[r2SCAN] CdTe in F-43m, in tension along [100], other stresses relaxed: length of the most stretched Cd–Te bond at 27.5% tensile strain = 2.981 Å, length of the most stretched Cd–Te bond at 30% tensile strain = 3.002 Å